DFT results

Compound	Space group	Case	Functional	Remark	Theoretical band gap [eV]
N6Nb5V	P-62m	-	HSE06 hybrid DFT	-	0.00
Co2Fe	C2/c	+2.4% uniaxial strain along [010]	r2SCAN meta-GGA	-	0.00
AuBiCsRb	Ama2	-	HSE06 hybrid DFT	-	1.27
Ba3S6Y2	I4/mmm	-	DFT-LDA	-	1.50
Ca4S6ScY	C2/m	at the lattice parameters of Ca4YScSe6	DFT (PBEsol)	-	0.00
Ti2SiGeO8	I-4m2	-	HSE06 hybrid DFT	-	4.36
AlCu7	Fm-3m	-	SCAN	-	0.00
MoN2	P63/mmc	at 5 GPa	HSE06 hybrid DFT	-	1.65
AsBa4I5	C2/m	-	HSE06 hybrid DFT	-	2.36
Ni3PdSi4	Amm2	biaxially strained by -2% in the (100) plane	HSE06 hybrid DFT	-	0.00
HgMn3Se2Te2	P3m1	-	HSE06 hybrid DFT	not the ground state	1.04
FeSi2Y	C2/m	-	PBEsol+DMFT	-	0.00